Crystal  Symmetry  Case  Theory  Remark  Surface energy [J m-2]
ScZrRu2  Fm-3m  (110) surface, 6.8 Å film  PBEsol  -  2.42
BaAu2GaAl  P4/nmm  (100) surface, 9.2 Å film  PBEsol  -  0.84
Ru₂CuAl₃  Cmmm  (010) surface plane, 18.7 Å slab  LDA  doubtful: it includes the strain energy of another functional's geometry  2.32
Sc₅PtAu₄  P4/mmm  (110) surface plane, 4.7 Å slab  vdW-DF-cx  doubtful: it includes the strain energy of another functional's geometry  1.62
Sc₂Pt₅Zn  Pbam  (100) surface plane, 11.1 Å slab  r2SCAN+SOC  doubtful: it includes the strain energy of another functional's geometry  2.11
Ca3Zn2Ge4  C2/m  (010) surface, 6.3 Å film  optB88-vdW  doubtful: it includes the strain energy of another functional's geometry  0.92
Cr4InAlC2  P-6m2  (11-20) surface, 7.2 Å film  BEEF-vdW  doubtful: it includes the strain energy of another functional's geometry  2.06
AuCu₂NiSn₂  C2/m  (100) surface plane, 6.5 Å slab  WC  doubtful: it includes the strain energy of another functional's geometry  1.04